Computed values

SnPb2Si3Ge6 [P31m, no. 157], -0.8% isotropic strain within the (0001) plane by r2SCAN meta-GGA (remark: without LO-TO splitting) -> highest zone-center phonon 355 cm⁻¹